First-principles data

Task: estimate the r2SCAN+rVV10 result for the reaction O-H* + Hf(NO3)4 → O-Hf(NO3)3* + HNO3 at a full inhibitor layer of (dimethylamino)trimethylsilane (bound by SiMe3(NMe2) + H* → SiC3H9* + C2H7N; 2.5 per nm²) on amorphous HfO2 with 6.7 OH per nm² (1.19 nm² cell) (remark: not checked against measurements; from a constrained structure, not a true saddle; one patch of a glass that a learned potential made).
Answer: transition-state energy referenced to the reactants at infinite separation 0.20 eV, reaction barrier from the adsorbed state 0.87 eV and inhibitor-induced shift in transition-state energy (inhibited minus uninhibited surface, each at its best site) 1.77 eV